Calculated properties

At the r2SCAN+rVV10 level, cubic Fe4TiMg (F-43m) ([111] axis strained uniaxially by +0.5%) (remark: doubtful) shows an electronic density of states near the Fermi level (within about 0.2 eV) of 0.979 states/eV per atom, a spin polarisation near the Fermi level of -65.33 %, a largest local magnetic moment (spin contribution) of 2.501 μB, an orbital magnetic moment μL of the most magnetic species of 0.047 μB, a strain energy of 0.175 meV/atom and a tension-positive uniaxial stress of 0.972 GPa.
At the DFT-PBEsol level, tetragonal MnCuSrGe2 (I-4m2) ([001] axis strained uniaxially by +1%) shows an electronic density of states near the Fermi level (within about 0.2 eV) of 0.531 states/eV per atom, a spin polarisation near the Fermi level of -3.84 %, a largest local magnetic moment (spin contribution) of 3.178 μB, a magnetocrystalline anisotropy K per atom (K > 0 for an easy axis) of -0.009 meV/atom, a magnetocrystalline anisotropy energy density (positive for an easy axis) of -0.075 MJ/m³ and an orbital magnetic moment μL of the most magnetic species of 0.013 μB.